CdZnS2 in Pna21, no. 33 was studied in r2SCAN+rVV10, where its magnetic moment equals 0.0 μB per atom.